Calculated properties

Compound, Symmetry, System, Method, Remark, Result
diamond cubic Si, Fd3̄m, "complex formed by substitutional gallium and substitutional sulfur, spin-polarized, total moment 0 μB at charge state +1 and 1 μB at charge state 0", HISS + one-dimensional multiphonon theory with HSE06 coupling, "from an extrapolated curve; other routes probably dominate; such values missed their lab check badly, and real capture can be far faster", direct multiphonon capture cross-section at 300 K (electron capture at charge +1) 9e-15 cm²
adsorbate-free Ir(111), -, "band of the skeletal bend at C bonded to Co, Ir and O (mixed with the skeletal bend at Co bonded to six C and three Ir; skeletal bend at Ir bonded to C, Co and 9 Ir; the 2nd highest in wavenumber of 3 such; one mode per cell) at the reacting site after the step CoCp(CO)2 → Co(C5H5)(CO)* + CO*, 1.0 nm² supercell", rev-vdW-DF2, not checked against measurements; the product may have lower forms, "infrared intensity (per cell, field normal to the surface) 0.0 km/mol"